According to RPBE//r²SCAN+rVV10, the reaction 1/2 I2(g) → I(surface) on 4H-SiC(11-20), clean before adsorbing 1.9 I nm⁻² (surface unit cell of 1.07 nm²) (remark: r2SCAN+rVV10 missed its lab check on metals) has an average ΔE of reaction over the coverage range from zero to the present coverage of -0.97 eV.

According to rev-vdW-DF2//r²SCAN+rVV10, the reaction 1/2 Br2(g) → Br(surface) on rearranged form of bare C54-TiSi2(001), after adsorbing 7.7 Br per nm² (1.57 nm² cell) (remark: not checked against measurements; a rebuilt layer, which a real surface needn't reach) has an average ΔE of reaction over the coverage range from zero to the present coverage of -2.00 eV and an average reaction energy from 5.1 per nm² to this coverage of -1.22 eV.

According to rev-vdW-DF2//r²SCAN+rVV10, the reaction NH2(surface) + HCl(g) → Cl(surface) + NH3(g) on GaN(10-10), with one NH2 on each top Ga and one H on each top N, after replacing 4.1 NH2 per nm² by Cl (0.99 nm² cell) (remark: not checked against measurements) has an average ΔE of reaction over the coverage range from zero to the present coverage of -1.00 eV and an average reaction energy from 2.0 per nm² to this coverage of -0.91 eV.

At the rev-vdW-DF2//r²SCAN+rVV10 level, the reaction N(surface) + 3 HF(g) → 3 F(surface) + NH3(g) on AlN(0001), with three F for every four top Al atoms, after replacing 2.0 N per nm² by 3 F each (1.00 nm² cell) (remark: not checked against measurements; a rebuilt layer, which a real surface needn't reach; the polar slab has an unscreened field) shows an average ΔE of reaction over the coverage range from zero to the present coverage of -4.10 eV and an average reaction energy from 1.0 per nm² to this coverage of -4.29 eV.